Calculated properties

cesium hafnium fluoride (Cs2HfF6) [P-3m1] by r2SCAN+rVV10 (remark: the highest polar mode's) → ω_TO(Γ) 475 cm-1
LiNb3O8 [P21/c] by r2SCAN+D3 → ε(0) 33.5 [measured: static permittivity = 34]